Simulation summary

clean (001) facet of m-ZrO₂, etch step *Zr + *OH + HF(g) → *Zr-F + H2O(g) (HF turning OH into H2O; once the site has reacted with 1 HF), 1.07 nm² supercell; rev-vdW-DF2//r²SCAN+rVV10 (remark: not checked against measurements; a better way to the gas may need less; the surface is metastable, as it has a lower form); product desorption energy 1.62 eV
F/a-HfO₂ at 6.7 F atoms nm⁻², C atom (in C2H3O2; bonded to 3 H and C) of reacted acetic acid (split into C2H3O2 (on Hf) and H (on O)), surface coverage 0.84 nm⁻²; r²SCAN on r²SCAN+rVV10 geometries (remark: one small patch, and a learned potential made the glass; the surface is metastable, as it has a lower form; other products may be lower); Bader charge on C in the ground state 0.02 e; q_Bader(C) with the core hole (hole charge included) -1.11 e; number of electrons gained by the adsorbate on core-hole formation from Bader analysis, which overestimates the charge transfer 0.13